Calculated properties

r2SCAN+rVV10 predicts that the reaction Ru(tmm)(CO)3 → Ru(tmm)(CO)2* + CO* (Ru(tmm)(CO)3 = tricarbonyl(trimethylenemethane)ruthenium) at a full inhibitor layer of benzotriazole (bound by benzotriazole → C6H5N3*; 1.9 per nm²) on clean (0001) surface of ruthenium (1.57 nm² cell) (remark: not checked against measurements; from a constrained structure, not a true saddle; the inhibitors move aside, over an unknown barrier) has a saddle-point energy relative to the isolated reactants of -2.14 eV and a ΔETS = ETS(with inhibitor) − ETS(without inhibitor), best site on each surface of 1.80 eV.
ωB97M-V//r2SCAN+rVV10 gives the reaction Mo(CO)6 → Mo(CO)5* + CO at a full inhibitor layer of butyltrihydroxysilane (bound by Si(nBu)(OH)3 + H* → SiC4H11O2* + H2O; 2.8 per nm²) on amorphous SiO2 with 4.1 OH per nm² (1.45 nm² cell) (remark: not checked against measurements; from a constrained structure, not a true saddle; one patch of a glass that a learned potential made; the slab has a lower form) a saddle-point energy relative to the isolated reactants of 0.89 eV, a transition-state energy relative to the adsorbed state of 1.61 eV and a ΔETS = ETS(with inhibitor) − ETS(without inhibitor), best site on each surface of 0.67 eV.
optB88-vdW//r2SCAN+rVV10 gives the reaction MoCp2H2 → C10H11Mo* + H* (by C-H scission; MoCp2H2 = bis(cyclopentadienyl)dihydridomolybdenum) at a full inhibitor layer of butanethiol (bound by BuSH → C4H9* + S* + ½ H2; 2.7 per nm²) on bare W(110) (1.48 nm² cell) (remark: not checked against measurements; the inhibitors move aside, over an unknown barrier; the top may be a constrained point on the way into the layer) a saddle-point energy relative to the isolated reactants of 0.06 eV.
optB88-vdW//r2SCAN+rVV10 predicts that the reaction C6H4N3* + H2 → benzotriazole + H* at a full inhibitor layer of benzotriazole (bound by benzotriazole + OH* → C6H4N3* + H2O; 3.6 per nm²) on amorphous Al2O3 with 7.2 OH per nm² (1.11 nm² cell) (remark: r2SCAN+rVV10 missed its lab check on layers' densities and losses; one patch of a glass that a learned potential made; other bonds change too; the slab has a lower form) has a saddle-point energy relative to the isolated reactants of 1.62 eV, a reaction energy before product desorption, relative to the separated reactants of 0.58 eV, an overall reaction energy, separated reactants to separated products of 2.15 eV and an energy required to desorb the gaseous product of 1.58 eV.
optB88-vdW//r2SCAN+rVV10 predicts that the reaction MoCp2H2 → C10H11Mo* + H* (by C-H scission; MoCp2H2 = bis(cyclopentadienyl)dihydridomolybdenum) at a full inhibitor layer of acetic acid (bound by AcOH → C2H3O* + O* + ½ H2; 3.9 per nm²), less one molecule per cell, on clean (110) surface of molybdenum (1.54 nm² cell) (remark: not checked against measurements; the inhibitors move aside, over an unknown barrier) has a saddle-point energy relative to the isolated reactants of 0.50 eV, a transition-state energy relative to the adsorbed state of 1.74 eV and a ΔETS = ETS(with inhibitor) − ETS(without inhibitor), best site on each surface of 3.05 eV.
rev-vdW-DF2//r2SCAN+rVV10 predicts that the reaction Ru(dmbd)(CO)3 → Ru(CO)3* + dmbd* (Ru(dmbd)(CO)3 = tricarbonyl(2,3-dimethylbutadiene)ruthenium) at a full inhibitor layer of butanal (bound by butanal → C4H7O* + ½ H2; 5.6 per nm²), less one molecule per cell, on clean (100)-oriented TiN surface (1.78 nm² cell) (remark: not checked against measurements; from a constrained structure, not a true saddle; the inhibitors move aside, over an unknown barrier) has a saddle-point energy relative to the isolated reactants of 3.92 eV and a ΔETS = ETS(with inhibitor) − ETS(without inhibitor), best site on each surface of 4.41 eV.
HSE06-D3(BJ)//r2SCAN+rVV10 gives the reaction Hf(NMe2)4 → Hf(NMe2)3* + NMe2* (Hf(NMe2)4 = tetrakis(dimethylamido)hafnium) at a full inhibitor layer of butylphosphonic acid (bound by BuPO3H2 + OH* → PC4H10O3* + H2O; 5.6 per nm²) on Cu2O(100) with 5.6 bridging OH per nm² (a model of copper's native oxide) (1.43 nm² cell) (remark: not checked against measurements; a surface atom is drawn up, over an unknown barrier; an inhibitor lifts off the surface, over an unknown barrier; from a constrained structure, not a true saddle; includes a rearrangement of the surface; its electronic state is in doubt) a saddle-point energy relative to the isolated reactants of 6.72 eV and a transition-state energy relative to the adsorbed state of 7.28 eV.
optB88-vdW//r2SCAN+rVV10 predicts that the reaction O-H* + HfCp2Me2 → O-Hf(C5H5)2Me* + CH4 (HfCp2Me2 = bis(cyclopentadienyl)dimethylhafnium) at a full inhibitor layer of bis(dimethylamino)dimethylsilane (bound by SiMe2(NMe2)2 + H* → SiC4H12N* + C2H7N; 1.7 per nm²) on amorphous HfO2 surface with an OH density of 6.7 nm⁻² (1.19 nm² cell) (remark: not checked against measurements; one patch of a glass that a learned potential made) has a saddle-point energy relative to the isolated reactants of 1.21 eV, a transition-state energy relative to the adsorbed state of 2.03 eV, a ΔETS = ETS(with inhibitor) − ETS(without inhibitor), best site on each surface of 1.67 eV, a reaction energy before product desorption, relative to the separated reactants of -0.80 eV and an overall reaction energy, separated reactants to separated products of -0.92 eV.
r2SCAN+rVV10 gives the reaction Ru(EtCp)2 → C14H17Ru* + H* (by C-H scission; Ru(EtCp)2 = bis(ethylcyclopentadienyl)ruthenium) at a full inhibitor layer of aniline (bound by aniline → C6H6N* + ½ H2; 5.4 per nm²), less one molecule per cell, on bare Cu(111) (1.48 nm² cell) (remark: not checked against measurements) a saddle-point energy relative to the isolated reactants of 1.58 eV, a transition-state energy relative to the adsorbed state of 2.25 eV, a ΔETS = ETS(with inhibitor) − ETS(without inhibitor), best site on each surface of 1.62 eV and a reaction energy before product desorption, relative to the separated reactants of 1.15 eV.
r2SCAN+rVV10 gives the reaction N-[C4H8O]* + HfCp2Me2 → N-Hf(C5H5)2Me* + [C4H8O]Me* (HfCp2Me2 = bis(cyclopentadienyl)dimethylhafnium) at a full inhibitor layer of butanal (bound by butanal → C4H8O*; 0.9 per nm²) on amorphous Si3N4 with 4.3 NH2 and 4.3 NH per nm² (1.16 nm² cell) (remark: not checked against measurements; a structure isn't fully relaxed; from a constrained structure, not a true saddle; its edge-sharing tetrahedra may be unusually reactive; one patch of a glass that a learned potential made; the slab has a lower form) a saddle-point energy relative to the isolated reactants of 3.70 eV and a transition-state energy relative to the adsorbed state of 4.60 eV.
rev-vdW-DF2//r2SCAN+rVV10 predicts that the reaction O-H* + Ru(tmm)(CO)3 → O-Ru(CO)3(tmm·H)* (Ru(tmm)(CO)3 = tricarbonyl(trimethylenemethane)ruthenium) at a full inhibitor layer of (dimethylamino)trimethylsilane (bound by SiMe3(NMe2) + H* → SiC3H9* + C2H7N; 2.5 per nm²) on native-oxide model for ruthenium consisting of a disordered RuO2 layer on Ru(0001) with 3.8 OH per square nanometre (1.57 nm² cell) (remark: not checked against measurements; a surface atom is drawn up, over an unknown barrier; from a constrained structure, not a true saddle; its electronic state is in doubt; one patch of a glass that a learned potential made; the true top may be higher) has a saddle-point energy relative to the isolated reactants of 1.90 eV, a transition-state energy relative to the adsorbed state of 2.34 eV and a ΔETS = ETS(with inhibitor) − ETS(without inhibitor), best site on each surface of 1.80 eV.
r2SCAN+rVV10 gives the reaction Si-N + NH3 → Si-NH2 + H-N of one molecule with one Si-N bond in non-crystalline SiBCN with 8 atom % H (represented by Si28B24N54C8H10) (at one 1.74 Å bond picked as typical, with the attacked Si bonded to 4 N, and the leaving N to 1 B and 2 Si at angles of 116° and 121° to the bond) (remark: barely checked against measurements; the glass is a bond-switching model; other bonds change too; this glass's gap and easiest reactions may be those of defects; probably about 0.2 eV too low, to judge by coupled cluster on molecules; the attacked bond doesn't fully break) an energy of the activated complex relative to the free gas and the bare glass of 2.27 eV and an Ea (from the molecule's lowest state next to the bond) of 1.90 eV.
optB88-vdW//r2SCAN+rVV10 predicts that the reaction MoCp2H2 → C10H11Mo* + H* (by C-H scission; MoCp2H2 = bis(cyclopentadienyl)dihydridomolybdenum) on clean (111) surface of platinum (1.07 nm² cell) (remark: r2SCAN+rVV10 missed its lab check on barriers; its electronic state is in doubt) has a saddle-point energy relative to the isolated reactants of -2.11 eV.
PBE0-D3(BJ) on r2SCAN+rVV10 geometries predicts that the reaction Si-C + H2S → Si-SH + H-C of one molecule with one Si-C bond in amorphous SiCN:H with a hydrogen content of 39 at.% (simulation cell Si36N22C28H54) (mean over 3 typical bonds) (remark: barely checked against measurements; the glass is a bond-switching model; probably about 0.2 eV too low, to judge by coupled cluster on molecules; many such bonds gave no path) has an energy of the activated complex relative to the free gas and the bare glass of 2.49 eV and an Ea (from the molecule's lowest state next to the bond) of 2.16 eV.
r2SCAN+rVV10 predicts that the reaction Si-H + HF → Si-F + H2 of one molecule with one Si-H bond in hydrogenated amorphous Si network (H12Si108) in which 10% of the atoms are H (at one 1.5 Å bond picked for a low product, with the attacked Si bonded to 1 H and 3 Si, and the leaving H to 1 Si) (remark: barely checked against measurements; a learned potential made the glass; some cells of the glass have a lower form; probably about 0.2 eV too low, to judge by coupled cluster on molecules) has an energy of the activated complex relative to the free gas and the bare glass of 1.08 eV.
r2SCAN+rVV10 gives the reaction Si-OH + H2 → Si-H + H2O of one molecule with one Si-OH bond in a-SiO2 with OH:Si = 1:6 (Si36O75H6 cell) (at one 1.61 Å bond picked as typical, with the attacked Si bonded to 4 O, and the leaving O to 1 H and 1 Si at an angle of 127° to the bond) (remark: barely checked against measurements; the glass is a bond-switching model; probably about 0.2 eV too low, to judge by coupled cluster on molecules) an energy of the activated complex relative to the free gas and the bare glass of 2.40 eV and an Ea (from the molecule's lowest state next to the bond) of 2.52 eV.
PBE0-D3(BJ) on r2SCAN+rVV10 geometries gives the reaction Si-N + H2O → Si-OH + H-N of one molecule with one Si-N bond in amorphous Si2N2O (at one 1.75 Å bond picked as typical, with the attacked Si bonded to 4 N, and the leaving N to 3 Si at angles of 90° and 151° to the bond) (remark: barely checked against measurements; a learned potential made the glass; probably about 0.2 eV too low, to judge by coupled cluster on molecules) an energy of the activated complex relative to the free gas and the bare glass of 2.29 eV.